Calculated properties

According to AM05, wurtzite GaAs in P63mc, no. 186 has a lowest ω_opt(Γ) (< 0 if imaginary) of 55.77 cm⁻¹.

According to MACE-MPA-0+D3(BJ) (machine-learned potential), KNbWO6 in Imma, no. 74 has a lowest ω_opt(Γ) (< 0 if imaginary) of -88.23 cm⁻¹.

At the SevenNet-0 (machine-learned potential) level, Hf3VC4 in Pm-3m, no. 221 shows a lowest ω_opt(Γ) (< 0 if imaginary) of 114.5 cm⁻¹.

At the DFT-PBE level, MgCdSe2 in P63mc, no. 186 shows a lowest ω_opt(Γ) (< 0 if imaginary) of 27.04 cm⁻¹.

According to rVV10, PtMo3Te8 in Pmm2, no. 25 has a lowest ω_opt(Γ) (< 0 if imaginary) of 20.86 cm⁻¹.

According to DFT (LDA), ZrSi5N8 in I-4, no. 82 has a lowest ω_opt(Γ) (< 0 if imaginary) of 39.23 cm⁻¹, an average electronic part of the relative permittivity of 5.426, an orientationally averaged refractive index in the long-wavelength limit of 2.329 and an optical birefringence (extraordinary minus ordinary) of 0.024.

At the PET-OMAD-S (machine-learned potential) level, CrB-type HfAl in Cmcm, no. 63 shows a lowest ω_opt(Γ) (< 0 if imaginary) of 103.8 cm⁻¹.

At the DFT-PBEsol level, SiSe2 in P3121 (-1% biaxial strain in the (0001) plane) shows a lowest ω_opt(Γ) (< 0 if imaginary) of 37.16 cm⁻¹.